- SnSi3Ge4 (P3m1): DFT-LDA D(E) averaged from about 0.2 eV below to about 0.2 eV above EF 0.100 states/eV per atom
- ordered Ga0.2Al0.8As (No. 160), -1% biaxial strain in the (11-20) plane: GGA-PBEsol mean atomic volume 23 A^3/atom